Calculated properties

Task: estimate the result of a dielectric-dependent hybrid + spin-orbit coupling for LaAl0.75Lu0.25O3/KNbO3 on SrTiO3(001) (remark: the hole barrier from the first layer into the second missed its lab check).
Answer: valence-band edge of LaAl0.75Lu0.25O3 above that of KNbO3 0.097 eV

Task: estimate the HSE06 + spin-orbit coupling result for the junction between In0.375Al0.625N and Al0.25Ga0.75N grown on ZnO(0001) (remark: this method failed a lab check: barrier for holes).
Answer: valence-band edge of In0.375Al0.625N above that of Al0.25Ga0.75N -0.075 eV

Q: What does a dielectric-dependent hybrid + spin-orbit coupling give for the junction between YSc0.5Lu0.5O3 and LaScO3 grown on KNbO3(001) (remark: the hole barrier from the first layer into the second missed its lab check)?
A: The valence-band edge of YSc0.5Lu0.5O3 above that of LaScO3 is 0.058 eV.

Q: What does HSE06 + spin-orbit coupling give for the junction between Al0.375Ga0.625N and In0.1875Al0.8125N grown on GaN(0001) (remark: this method failed a lab check: barrier for holes)?
A: The valence-band edge of Al0.375Ga0.625N above that of In0.1875Al0.8125N is 0.136 eV.

Q: What does HSE06 + spin-orbit coupling give for In0.25Al0.625Ga0.125N/GaN on GaN(0001) (remark: this method failed a lab check: barrier for holes)?
A: The valence-band edge of In0.25Al0.625Ga0.125N above that of GaN is -0.210 eV.

Q: What does a dielectric-dependent hybrid + spin-orbit coupling give for LaScO3/LaLu0.75Y0.25O3 on Ba0.5Pb0.5HfO3(001) (remark: the hole barrier from the first layer into the second missed its lab check)?
A: The valence-band edge of LaScO3 above that of LaLu0.75Y0.25O3 is -0.043 eV.

Q: What does HSE06 + spin-orbit coupling give for Al0.0625Ga0.9375N/In0.25Al0.75N on GaN(10−10) (remark: this method failed a lab check: barrier for holes)?
A: The valence-band edge of Al0.0625Ga0.9375N above that of In0.25Al0.75N is 0.270 eV.

Task: estimate the HSE06 + spin-orbit coupling result for In0.4375Ga0.5625Sb/In0.875Ga0.125As on GaSb(110).
Answer: valence-band edge of In0.4375Ga0.5625Sb above that of In0.875Ga0.125As 0.733 eV and calculated Eg(In0.4375Ga0.5625Sb) 0.360 eV

Q: What does a dielectric-dependent hybrid + spin-orbit coupling give for KTaO3/La0.5Y0.5Sc0.5Lu0.5O3 on La0.5Y0.5Sc0.5Lu0.5O3(001)?
A: The valence-band edge of KTaO3 above that of La0.5Y0.5Sc0.5Lu0.5O3 is 0.042 eV.

Task: estimate the HSE06 + spin-orbit coupling result for the junction between In0.3125Al0.6875N and GaN grown on ZnO(0001) (remark: this method failed a lab check: barrier for holes).
Answer: valence-band edge of In0.3125Al0.6875N above that of GaN -0.244 eV

Task: estimate the HSE06 + spin-orbit coupling result for the junction between In0.0625Al0.0625Ga0.875N and In0.1875Al0.8125N grown on GaN(0001) (remark: this method failed a lab check: barrier for holes).
Answer: valence-band edge of In0.0625Al0.0625Ga0.875N above that of In0.1875Al0.8125N 0.419 eV

Task: estimate the HSE06 + spin-orbit coupling result for the junction between In0.25Al0.125Ga0.625N and In0.3125Al0.6875N grown on Mg0.1875Zn0.8125O(10−10) (remark: this method failed a lab check: barrier for holes).
Answer: valence-band edge of In0.25Al0.125Ga0.625N above that of In0.3125Al0.6875N 0.266 eV